First-principles data

SrSb2O4 in R-3m by LDA (remark: doubtful: the cell is unstable against strain in DFT) → elastic stiffness c11 123.5 GPa, elastic stiffness c12 110.7 GPa, elastic stiffness c13 31.61 GPa, elastic stiffness c33 67.16 GPa, elastic stiffness c44 -7.27 GPa
Al3Cu2Pt in P4/mmm, No. 123 by EAM (force field) (remark: doubtful: it relaxed to a cell whose proportions differ from the given one's by over 8%) → elastic stiffness c11 61.76 GPa, elastic stiffness c12 99.08 GPa, elastic stiffness c13 86.11 GPa, elastic stiffness c33 181.8 GPa, elastic stiffness c44 42.83 GPa